First-principles data

r²SCAN+rVV10 shifted to the HSE06 gap gives Ba6N3ClF2 (space group P-3m1) a refractive index n (λ → ∞) of 2.19, a high-frequency dielectric constant of 4.79, a real refractive index (589 nm) of 2.43, an optical birefringence (λ → ∞) of 0.001, an optical anisotropy Δn (589 nm) of 0.066 and a direct absorption edge (α = 1 μm⁻¹) of 2.11 eV.

DFT-r2SCAN gives MnFe4Si3 (space group Amm2) an average QTAIM atomic volume of Mn of 11.1 Å3, an average QTAIM atomic volume of Fe of 11.1 Å3 and an average QTAIM atomic volume of Si of 12.5 Å3.

r²SCAN+rVV10 gives C16H12O2S (space group P-1) a nearest-neighbour bond length d(C–H) of 1.08 Å, a C–C nearest-neighbor distance of 1.37 Å and a nearest-neighbour bond length d(O–S) of 1.45 Å.

DFT-r2SCAN gives Cr5B2P (space group I4/mcm) an electronic density of states at the Fermi level N(EF) of 0.65 per eV per atom.

r²SCAN+rVV10 gives C15H11FO (space group P-1) an electron band mass of 8.20 m_e.

DFT-r2SCAN predicts that Cs2KYF6 (space group Fm-3m) has a formation energy relative to the convex hull of 0.0 meV atom⁻¹, a cohesion energy of 4.76 eV atom⁻¹ and a calculated density of 4.01 g cm⁻³.

DFT-r2SCAN predicts that SrAgZn (space group Imm2) has an electronic density of states at the Fermi level N(EF) of 0.54 per eV per atom.

DFT-r2SCAN predicts that SrCaTc2O8 (space group I-4) has a technetium 4d occupation number per atom of 4.4, a band center ε_4d − E_VBM of occupied Tc states of -6.41 eV, an oxygen 2p occupation number per atom of 4.9 and a band center ε_2p − E_VBM of occupied O states of -4.70 eV.

DFT-r2SCAN gives ordered Hf2.5Zr0.5Ru2 (space group P4/mmm) a ρλ along the worst axis of 44.0 ×10⁻¹⁶ Ω m².

r²SCAN+rVV10 gives C16H15NO3S2 (space group P-1) an n-type DOS effective mass of 6.8 m_e, an effective conduction band density of states (300 K) of 4.4e+20 per cm³, an energy separation between the two lowest conduction bands of 0.09 eV, an effective mass (holes) of 7.9 m_e, a mh* (DOS) of 10 m_e and a Nv at 300 K of 8.3e+20 per cm³.

DFT-r2SCAN gives Hf2PdGe2 (space group C2/m) a CIE 1976 lightness of 76, an a* value of -2, a CIELAB b* of 5 and a CIELAB chroma C* of 5.

DFT-r2SCAN predicts that LuAg4 (space group I4/m) has an elastic constant C16 of -11.2 GPa.

DFT-r2SCAN gives Ge2SiO6 (space group C2/c) an oxygen 2p occupation number per atom of 5.1 and a band center ε_2p − E_VBM of occupied O states of -2.29 eV.

DFT-r2SCAN predicts that TiRhZn4 (space group F-43m) has a calculated density of 8.28 g cm⁻³.

DFT-r2SCAN predicts that ZrPd5Al4 (space group P4/mmm) has an on-site magnetic moment m_Zr of 0.09 μB.

DFT-r2SCAN gives SmNi2As2 (space group I4/mmm) a bare Drude plasma energy of 4.43 eV, a lowest of the three principal unscreened plasma energies of 4.17 eV, a lowest plasmon energy ħω_pl of 17.37 eV, a −ε1/ε2 at 633 nm of 0.07, a percentage of solar radiation absorbed by an opaque slab of 45 % and a luminous transmittance of a 10 nm thick film of 33 %.

DFT-r2SCAN gives Ce2Tc2Ge2C (space group C2/m) a mean net atomic charge of Ce from Bader analysis of 1.52 e, a mean net atomic charge of Tc from Bader analysis of -0.09 e, a mean net atomic charge of Ge from Bader analysis of -0.76 e and a mean net atomic charge of C from Bader analysis of -1.33 e.

DFT-r2SCAN predicts that ZrTaO4 (space group P21/c) has a V/N of 12.3 Å³ per atom.

DFT-r2SCAN predicts that ScTi3Pd12 (space group P4/mmm) has a Sc 3d contribution to N(EF) in states per eV per Sc atom of 0.092, a Ti 3d contribution to N(EF) in states per eV per Ti atom of 0.22 and a Pd 4d contribution to N(EF) in states per eV per Pd atom of 0.022.

DFT-r2SCAN predicts that K8CmO6 (space group R-3) has a nearest-neighbour distance d(Cm–O) of 2.35 Å and a nearest-neighbour bond length d(K–O) of 2.54 Å.

r²SCAN+rVV10 gives AsSeS (space group C2/m) an elastic constant C46 of -1.2 GPa.

DFT-r2SCAN gives ScMg4Hf (space group P4/mmm) an absolute value of the spin moment μS at the Hf site (SOC included) of 0.33 μB.

r²SCAN+rVV10 predicts that SrBr2 (space group P4/n) has a rigidity modulus of 14.7 GPa, a Young's modulus of elasticity of 37.4 GPa, a Poisson's coefficient ν of 0.28, a calculated density of 4.33 g cm⁻³, a bulk modulus (K) of 27.1 GPa and a Ranganathan–Ostoja-Starzewski anisotropy index of 0.17. Experimentally, SrBr2 (P4/n) has a density of 4.216 g/cm³ (tetragonal, 298 K).

DFT-HSE06 gives C10H8Cl2MnN2 (space group Pban) a theoretical minimum direct band gap of 2.91 eV.